First-principles data

According to r2SCAN+rVV10, RbBiP2S6 (space group P21) has a splitting of the top two valence bands of 0.00 eV. At the r2SCAN+U level, triclinic potassium silver neptunium chloride KAg2NpCl8 (space group #2) shows a net magnetic moment μ of 0.00 Bohr magnetons per atom. At the DFT-r2SCAN level, cubic B3Ca4MgN6 (space group #229) shows a bulk elastic modulus of 98 GPa. According to r2SCAN+rVV10, orthorhombic CrPS3 (space group #62) has an elastic modulus c11 of 33.2 GPa, an elastic modulus c12 of 26.0 GPa, an elastic modulus c13 of 14.7 GPa, an elastic modulus c22 of 133 GPa, an elastic modulus c23 of 19.7 GPa and an elastic modulus c33 of 28.7 GPa.